Simulation summary

The (100) surface of ordered Ge$_{0.5}$Si$_{0.5}$O$_2$ in Pmn2$_1$ (4.1 Å slab) was studied in rigid-ion Morse (force field), where its γ$_{surf}$ equals 2.7 J m-2.

The (11$\bar{2}$0) surface of IrMo in P$\bar{6}$m2 (8.2 Å slab) was studied in PBEsol (remark: doubtful: it includes the strain energy of another functional's geometry), where its γ$_{surf}$ equals 3.4 J m-2.

The (11-20) surface of AlBN2 in P3m1 (5.7 Å film) was studied in r2SCAN (remark: doubtful: it includes the strain energy of another functional's geometry), where its γ$_{surf}$ equals 0.8 J m-2.

The (11$\bar{2}$0) surface of ZnCuSSe in P3m1 (3.8 Å slab) was studied in PBE, where its γ$_{surf}$ equals 0.3 J m-2.

Within PW91, the (001) surface of CaC2-type BaO$_2$ (6.9 Å slab) is found to have a γ$_{surf}$ of 0.3 J m-2.

Within PBEsol, the (001) surface of W3Ge2Si4 in C2/m (9.0 Å film) is found to have a γ$_{surf}$ of 2.9 J m-2.

In experiments on Fe (bcc, Im-3m), the mean surface energy is 2.1 J/m². Within PBEsol, the (001) surface of Fe in Fm-3m (10.3 Å film) (remark: doubtful) is found to have a γ$_{surf}$ of 3.8 J m-2.

Within PET-OMat-S (machine-learned potential), the (11$\bar{2}$0) surface of CuAgBr$_2$ in P3m1 (4.2 Å slab) is found to have a γ$_{surf}$ of 0.1 J m-2.

Within PBE, the (100) surface of ordered PtGe$_{0.5}$Si$_{0.5}$ in Pmn2$_1$ (5.5 Å slab) is found to have a γ$_{surf}$ of 1.2 J m-2.

The (11-20) surface of GaInAsSb in P3m1 (6.6 Å film) was studied in PBEsol (remark: doubtful: it includes the strain energy of another functional's geometry), where its γ$_{surf}$ equals 0.5 J m-2.

Within PBEsol, the (100) surface of RbMnSb in P4/nmm (6.9 Å film) (remark: not the ground state) is found to have a γ$_{surf}$ of 0.3 J m-2.

Within LDA, the (001) surface of B20 MnGe (9.4 Å slab) (remark: doubtful: it includes the strain energy of another functional's geometry) is found to have a γ$_{surf}$ of 1.9 J m-2.

Within PBEsol, the (11$\bar{2}$0) surface of SnCdP$_2$ in P3m1 (6.2 Å slab) is found to have a γ$_{surf}$ of 0.5 J m-2.

The (0001) surface of NbGe$_2$ in P6$_2$22 (11.4 Å slab) was studied in PBE+rVV10L (remark: doubtful: it includes the strain energy of another functional's geometry), where its γ$_{surf}$ equals 2.0 J m-2.

The (11$\bar{2}$0) surface of Ga$_2$NP in R3m (5.3 Å slab) was studied in PET-OMAD-S (machine-learned potential), where its γ$_{surf}$ equals 0.8 J m-2.

Within PBE, the (010) surface of Nb$_2$TaCN$_2$ in Imm2 (6.6 Å slab) is found to have a γ$_{surf}$ of 1.5 J m-2.

Within PET-OMat-S (machine-learned potential), the (100) surface of GaHf$_2$Si in Pmn2$_1$ (5.6 Å slab) is found to have a γ$_{surf}$ of 1.9 J m-2.

Experiment gives InAs (F-43m) a surface energy of 0.43 J/m² (single crystal, (110) face, indentation). The (10$\bar{1}$0) surface of wurtzite InAs (7.5 Å slab) was studied in PBE, where its γ$_{surf}$ equals 0.4 J m-2.

As measured, W (Im-3m) has a mean surface energy of 2.9 J/m² (crystal-vapour). The (001) surface of W in Pm$\bar{3}$n (8.2 Å slab) was studied in PBE (remark: doubtful: it includes the strain energy of another functional's geometry), where its γ$_{surf}$ equals 3.5 J m-2.

The (11$\bar{2}$0) surface of AuPd in R$\bar{3}$m (5.6 Å slab) was studied in PET-OMat-S (machine-learned potential), where its γ$_{surf}$ equals 1.3 J m-2.

The (010) surface of NiCoGeSi in P2$_1$/m (9.7 Å slab) was studied in PBE, where its γ$_{surf}$ equals 1.7 J m-2.

The (100) surface of ordered Ga$_{0.2}$Al$_{0.8}$As in I$\bar{4}$ (18.0 Å slab) was studied in PBE (remark: doubtful: it includes the strain energy of another functional's geometry), where its γ$_{surf}$ equals 1.2 J m-2.

Within PBEsol, the (010) surface of FeB-type HfSi in Pnma (3.8 Å slab) is found to have a γ$_{surf}$ of 2.2 J m-2.

Within r2SCAN, the (110) surface of antifluorite Na$_2$Se (14.5 Å slab) is found to have a γ$_{surf}$ of 0.4 J m-2.